[PBEsol on r2SCAN+rVV10 geometries] (111)-stacked superlattice of MgO and CaO, both in the sodium chloride structure, 2 and 2 cation planes in turn, stress-free, space group R-3m, pseudocubic axes a ≤ b ≤ c (remark: not checked against measurements): mean Mg Born charge Z* parallel to a = 2.10 e, ⟨Z*bb⟩ of Mg = 2.10 e, average c-axis Born charge of magnesium = 2.10 e, mean Ca Born charge Z* parallel to a = 2.31 e, ⟨Z*bb⟩ of Ca = 2.31 e, average c-axis Born charge of calcium = 2.31 e